DFT results

PBEsol predicts that CrNi5C2N2 (Cm, no. 8) has an average distance from Cr to its 4 nearest neighbors of 1.935 Å and an average distance from Ni to its 4 nearest neighbors of 2.019 Å.